Calculated properties

We ran ωB97X-D3(BJ) on gaseous Ti(GeH3)(NMe2)3 (name: tris(dimethylamido)(germyl)titanium) and found that its Ti Hirshfeld charge is 0.41 e, its Hirshfeld charge on the germyl ligand is -0.23 e and its sum of Hirshfeld atomic charges within each NMe2 ligand is -0.06 e.
We ran ωB97X-D3(BJ) on gaseous TiCl3(dmp)⁺ (doublet, cation of: trichloro(3-dimethylaminopropyl)titanium) (remark: the ion is at best metastable) and found that its Ti Hirshfeld charge is 0.46 e, its Hirshfeld charge on each Cl atom is -0.05 e, its Hirshfeld charge on the 3-dimethylaminopropyl ligand is 0.69 e, its Hirshfeld spin population ρ$_{spin}$(Ti) is 0.11, its Hirshfeld spin population per Cl atom is 0.04 and its Hirshfeld spin population on the 3-dimethylaminopropyl ligand is 0.80.